First-principles data

## In2Te5 in I4/m, -4.5% biaxial strain in the (001) plane, other dimensions held
HSE12s results
remark: without LO-TO splitting
highest zone-center phonon: 201 cm⁻¹

## BaCa2As2 in P-3m1, on the lattice of BaCa2P2
HSE06 results
calculated smallest direct gap: 2.157 eV

## Ge1 Hf2 O8 Ti1 in Cmmm, #65
r2SCAN results
volume: 11.2 Å³ per atom

## H5 K1 Na2 Zn1 in Immm, #71
TASK results
electron effective mass: 0.41 electron masses